Formula, Symmetry, Case, Functional, Remark, Result
amorphous In-Ga-O with In:Ga = 1:5, -, "O atom (bonded to 1 In and 2 Ga; 3.07 Å from the defect) at interstitial H (charge +1; as a hydroxyl; nearest metals Ga at 2.4 Å, Ga at 2.5 Å, Ga at 2.6 Å, Ga at 3.0 Å and Ga at 3.4 Å)", r²SCAN, "not checked against measurements; a learned potential made the glass; without the cell's charged background, about 0.2 eV higher per unit of positive charge; with the core hole its sign may differ", initial-state O 1s binding energy relative to the average for oxygen in the defect-free film -0.37 eV; initial-state chemical shift of the O 1s XPS binding energy from the same atom's defect-free value 0.03 eV
the reaction SiHI3* → SiI3* + H* on Si-terminated Mo5Si3(110), -, -, rev-vdW-DF2, this method missed its lab check; it probably has a faster way to split; DFT didn't follow the whole path, activation energy (E_a) relative to the adsorbed reactant state 0.35 eV; saddle-point energy with respect to the gaseous reactant -0.53 eV
"hydroxylated α-cristobalite SiO2(101) (single silanols, 4.9 OH/nm²)", -, "band of the bend of CH bonded to two C and Hf (mixed with the C-C stretch of CH bonded to two C and Hf; the 2nd highest in wavenumber of 5 such; 2 modes per cell) at the reacting site before the step O-Hf(C5H5)(OH)2* + H2O → O-Hf(OH)3* + CpH (earlier: HfCp(NMe2)3 binds at O-H and loses NMe2 as HNMe2, then H2O replaces the grafted group's NMe2 with OH, releasing HNMe2 (twice)), in-plane cell area of 1.6 nm²", PBEsol, such values missed their lab check in r2SCAN+rVV10, intensity-weighted mean harmonic frequency 1047 cm^-1
F-terminated α-Al2O3(0001) (15.3 F/nm²), -, "ligand transfer F* + SiCl(CH3)3 → Cl* + SiF(CH3)3, which hands Cl to a top Al atom (originally bonded to 3 O and 3 F), surface area of 1.37 nm² per cell", RPBE//r²SCAN+rVV10, not checked against measurements; a surface atom is also pulled from its site, "reaction energy with products still adsorbed, relative to the separated reactants 1.45 eV"
clean C54-TiSi2(001), -, "F atom (in CF; bonded to C) of reacted CF2 (split into CF (on Si and Ti) and F (on Ti)), surface coverage 0.64 nm⁻²", r²SCAN on r²SCAN+rVV10 geometries, "the thin slab distorts; the surface is metastable, as it has a lower form; other products may be lower", "net Bader charge of the fluorine atom in the ground state -0.66 e; Bader charge on F in the core-hole state, including the charge of the hole 0.00 e; Bader electrons gained by the adsorbate upon core-hole creation (overestimates the charge transfer) 0.67"
H loss from SiH2Cl2* to give SiHCl2* and H* on the Si-terminated (110) facet of Mo3Si already carrying 14.8 F adatoms per nm², -, in-plane cell area 1.35 nm², harmonic transition-state theory on rev-vdW-DF2, this method missed its lab check on clean surfaces' barriers; the surface itself rearranges; the layer rearranges into a lower form than its reference; it may split as it lands; the layer has a lower arrangement that the search missed; counts from the reactant's rearranged layer; may include a further rebuilding of the surface, log10 of the rate constant of the forward reaction in s⁻¹ at 200 °C -3.6; log10 of the rate constant of the forward reaction in s⁻¹ at 300 °C -1.0; log10 of the rate constant of the forward reaction in s⁻¹ at 400 °C 0.9
F segregant at the N-terminated Ir(111)/WC-type TaN(0001) coincidence interface, -, "most compressed Ir site substituted (one solute per 1.02 nm²), 16:13 commensurate cells, misorientation 13.9°, TaN strains 2.7% and 2.7%", r²SCAN, "not checked against measurements; an idealized interface, with no sites tried inside the TaN", segregation energy from substitutional solution in bulk iridium (negative when the solute is bound) -0.89 eV
GaAlAs2 (P-4m2) with Cd on 12.5% of the Al sites (1.4×10²¹ cm⁻³), -, "ordered alloy, periodic array of neutral dopants, at the undoped r2SCAN lattice, no spin-orbit coupling", HSE06 on r²SCAN geometries, not checked against measurements, "valence-band shift ΔE_v relative to the undoped crystal, aligned at the host cores 0.196 eV; spectral weight retained by the valence band edge 88 %; projection of the VBM state onto Cd 4.7 %; ΔE_C on doping (host-core aligned) 0.061 eV; unfolded spectral weight of the conduction band minimum 97 %; atom-projected weight of Cd at the conduction band edge E_C 0.5 %"
a-InGaZnO (In:Ga:Zn = 2:1:3), -, "Zn atom (neighbours O at 1.99, 2.01 and 2.06 Å; H at 1.56 Å; nearest metal Zn at 3.03 Å; 1.56 Å from the defect) at an O vacancy holding two H (charge 0; as two H on metals; the missing O was bonded to 3 In and 1 Zn; nearest metals In at 2.0 Å, In at 2.1 Å, Zn at 2.5 Å, In at 2.6 Å and Zn at 3.2 Å)", HSE06 ΔSCF on r²SCAN geometries, not checked against measurements; a learned potential made the glass, "E_B(Zn 2p) − ⟨E_B(Zn 2p, defect-free film)⟩ -0.22 eV"
isolated Ni adatom on V(110), -, -, RPBE, the same calculation in r2SCAN+rVV10 missed its lab check on barriers; the slab's magnetism may be an artefact, hopping barrier along the easiest diffusion direction 0.316 eV
Si30B8O72 glass (a borosilicate with cation ratio B:Si = 4:15), -, "one HF molecule, at one cell's bottleneck, in a ring of 8 Si, 2 B and 10 O atoms, centred 2.1 Å from the nearest atom of the undisturbed glass, closest contact H to O 1.46 Å", transition-state theory on r²SCAN+rVV10, not checked against measurements; the glass is a bond-switching model; uncertain by an order of magnitude or more; a real film may be far more permeable, common logarithm of that cell's permeation coefficient in mol/(m s Pa) for a dilute gas at 200 °C -17.3; common logarithm of that cell's permeation coefficient in mol/(m s Pa) for a dilute gas at 400 °C -16.6; common logarithm of that cell's permeation coefficient in mol/(m s Pa) for a dilute gas at 900 °C -15.9
crystalline InAlP2 (P-4m2) with 6.8×10²⁰ cm⁻³ of Be impurities at 6.25% In-site occupancy, -, "ordered-alloy model without spin-orbit coupling, periodic arrangement of neutral dopant atoms, undoped bulk r2SCAN cell dimensions", LAK on r²SCAN geometries, the same calculation in HSE06 missed its lab check, hole effective mass from the plasma frequency 0.706 mₑ; unscreened Drude plasma energy 1.15 eV
unsupported (211) nanosheet comprising 5 cationic layers of antipolar Pbca-Hf0.5Zr0.5O2, -, "layered order with alternate Hf and Zr planes, 10.0 × 5.2 × 5.1 Å reference cell for indices, +3% biaxial lattice strain, no surface passivation", LDA on r²SCAN+rVV10 geometries, not checked against measurements, ΔE_bulk of the parent crystal at the same strain vs. the strain-free m-phase (P21/c) 134.1 meV per cation
"slab model of the tetragonal HfO2 (110) surface (P42/nmc, free-standing, 6 cation layers)", -, "indexed with a = 3.6 Å, b = 3.6 Å, c = 5.2 Å, coverage of 1 NH3 per 26 Å² on each surface", LDA on r²SCAN+rVV10 geometries, not checked against measurements; it may have no barrier to the lower form; the bare film was held to its symmetry; only metastable, binding energy per adsorbed NH3 relative to the pristine film (negative for favorable binding) -1.845 eV
NiSi, "Pnma, no. 62", "H-O pair, with H interstitial and O substituting off-center for Ni,, MnP prototype, 96-site cell, d = 2.53 Å, non-overlapping host neighbour shells, H neighbours: 1 Si + 2 Ni, O neighbours: 3 Si", r²SCAN, not checked against measurements; may include binding to the vacancy beside O, binding energy of the complex (positive if association is favoured) 0.461 eV
gaseous SiCl, -, name: chlorosilylidyne radical, binary-encounter-Bethe (BEB) theory on G0W0 levels//ωB97X-D3(BJ), not checked against measurements, energy of the electron-impact ionisation cross-section maximum 57 eV
Rh, "Fm-3m, no. 225", (C_i + V_Rh) complex, RPBE + defect scattering theory, -, "residual resistivity increase per at.% of defects, dilute limit 4.30 μΩ cm per at.%"
RhSi, P213, "B20 structure, in tension along [111], other stresses relaxed", r²SCAN, -, "lowest normal-mode frequency of a small supercell at tensile strain ε = 12.5% (centre-of-mass translations omitted, negative for an unstable mode) 1.68 THz"
SiH2F2 adsorbed on the Si/Ti-terminated Ti5Si3(0001) surface, -, -, rev-vdW-DF2, this method missed its lab check; the program warned about an electronic state, "adsorption energy E_ads (negative = bound) -2.35 eV; formation energy relative to HF(g), SiH4(g) and H2(g) -4.82 eV"
"hydroxylated anatase TiO2(001), with 4.7 terminal OH per nm²", -, "C atom (bonded to 2 H and 2 C; one of 2 alike) of intact adsorbed BuOH, coverage 0.78 per nm²", PBEsol ΔSCF on r²SCAN+rVV10 geometries, the real surface's full reconstruction is left out, "C 1s core-level binding energy (CLBE, from the surface's pre-adsorption vacuum level, aligned to one measured peak) 290.32 eV"
amorphous Ga-Zn-O with Ga:Zn = 5:1, -, "O atom (neighbours Ga at 1.84 Å (which has 4 O), Ga at 1.89 Å (5 O), Zn at 2.02 Å (5 O)), sample 8, generated by quenching, no defect introduced", LAK ΔSCF on r²SCAN geometries, not checked against measurements; a learned potential made the glass, "E_B(O 1s) − ⟨E_B(O 1s, defect-free film)⟩ -0.13 eV"
bilayer of GaSe-type Ga2SSe (S-Ga-Ga-Se from the bottom) on H-MoTe2 in AbA BccB stacking, -, "stacking order: bottom → top, anions: uppercase, in-plane lattices: strained to match", rev-vdW-DF2, not checked against measurements, E_v vs. top-surface vacuum level -4.986 eV; vacuum-aligned CBM (top-side vacuum reference) -4.010 eV
the reaction SiH4* → SiH3* + H* on Si-terminated NbSi2(10-12) precovered with 5.2 I per nm², -, 1.53 nm² cell, optB88-vdW//rev-vdW-DF2, "the same calculation in rev-vdW-DF2 missed its lab check on clean surfaces' barriers; the layer rearranges into a higher form than its reference, and a lower one may exist; an adsorbed state may be short-lived; the surface itself rearranges", activation energy of the reverse reaction from the separately adsorbed products 0.94 eV
otherwise H-covered Si(110), -, "band of the symmetric Ge-H stretch of GeH3 bonded to Ge (mixed with the symmetric Ge-H stretch of GeH3 bonded to Si; one mode per cell) at the reacting site after the step Ge2H6(g) → GeH3* + GeH3* (at two bonded surface atoms (bare Si and bare Ge)), 1.3 nm² cell", r²SCAN+rVV10, not checked against measurements; the product may have lower forms, IR intensity per cell from the dynamic dipole normal to the surface 63 km/mol
Al3Sc, Pm-3m, "randomly placed interstitial F atoms, 2.9 per 100 lattice sites, atoms at rest, averaged over directions", PBEsol + Kubo-Greenwood, not checked against measurements; the interstitials may not be on their most stable site, ρ_0 35.9 μΩ·cm; residual electrical resistivity normalized by defect concentration 12 μΩ cm per % of sites
surface reaction Pt(CH3)(CO)2_ads → Pt(CO)2_ads + CH3_ads over Pt(111), -, -, harmonic transition-state theory on RPBE//rev-vdW-DF2, "a ligand is bound by another atom than usual; the barrier may be too low, as DFT didn't follow the whole path; an earlier saddle may be higher", log10 of the rate constant of the forward reaction in s⁻¹ at 200 °C 8.8; log10 of the rate constant of the forward reaction in s⁻¹ at 300 °C 9.6; log10 of the rate constant of the forward reaction in s⁻¹ at 400 °C 10.1
gas-phase dissociation ScEt2(OH) → ScEt(OH) + C2H5, -, -, ωB97M-V//ωB97X-D3(BJ), not checked against measurements, BDE at 0 K 2.84 eV
SiMe3Cl adsorbed on β-Si3N4(10-10) with 4.5 NH2 and 4.5 NH per nm², -, "coverage 0.76 × 10¹⁴ cm⁻², molecular state", r²SCAN+rVV10, -, "shortest non-bonded adsorbate H to surface H distance 2.06 Å; largest Si-Cl bond length change, adsorbed minus free molecule 0.015 Å"
B-Nb2O5, "C2/c, no. 15", K_Nb defect, r²SCAN, -, number of unpaired electrons in the +4 charge state 2; number of unpaired electrons in the +3 charge state 1; number of unpaired electrons in the 0 charge state 0.0; number of unpaired electrons in the -1 charge state 1; number of unpaired electrons in the -2 charge state 0.0; number of unpaired electrons in the -4 charge state 0.0
4H-SiC, -, "(O_C + S_C) complex, 4H polytype, charge +1, spin 1/2, on the hexagonal site of C and the hexagonal site of C, about C1 symmetry, nucleus: Si with 3 C at 1.83 to 1.85 Å and 1 S at 2.18 Å, 3.05 Å from the atom with the most spin", PBEsol on HSE06 geometries, "probably depends on the cell's size; sensitive to the k-mesh; rough, as it's sensitive to the k-mesh; the isotropic part lacks core polarization", isotropic hyperfine constant a(²⁹Si) -7.89 MHz; b(²⁹Si) (A∥ = a + 2b) -4.51 MHz
"SrTiO3 (perovskite, 8 f.u. cell, 4 Ba in place of Sr)", -, "one quasi-random cell, (111) film clamped to the lattice of SrRuO3, space group Cc, pseudocubic axes a ≤ b ≤ c, single domain at 0 K and fixed strain", LDA, "the same calculation in r2SCAN+rVV10 missed its lab check; for one orientation of the dopants; seems to include a switch that may be irreversible; the cell is polar, so this may be a frozen ferroelectric's response; omits the quantum motion that keeps real SrTiO3 non-polar", cross-plane relative permittivity ε_r from the D–E chord between ±1 MV/cm 303; induced polarization along the film normal at E = 1 MV/cm (stiffer bias polarity) 12.25 μC cm⁻²; electrostatic energy density stored at 1 MV/cm in the dielectrically stiffer direction along the film normal 4.97 J/cm³
amorphous In-Zn-O with In:Zn = 1:3, -, "O atom (bonded to 4 Zn; 3.46 Å from the defect) at interstitial H (charge -1; as H on metal; nearest metals Zn at 1.6 Å, In at 1.9 Å, Zn at 2.4 Å, Zn at 3.1 Å and Zn at 3.4 Å)", HSE06 on r²SCAN geometries, such values missed their lab check; a learned potential made the glass; usually not the lowest form at this charge, ¹⁷O quadrupolar coupling constant C_Q 1.57 MHz